CdAlAsSe (R3m), electrons by HSE06 with spin–orbit coupling -> maximum S²σ/τ at 300 K 1.4 ×10¹⁰ W/(m K² s), maximum S²σ/τ at 600 K 3.8 ×10¹⁰ W/(m K² s), maximum S²σ/τ at 900 K 7.5 ×10¹⁰ W/(m K² s)
K2 P2 S6 (Immm), free holes by r2SCAN with spin–orbit coupling -> maximum S²σ/τ at 300 K 15 ×10¹⁰ W/(m K² s), maximum S²σ/τ at 600 K 27 ×10¹⁰ W/(m K² s), maximum S²σ/τ at 900 K 39 ×10¹⁰ W/(m K² s)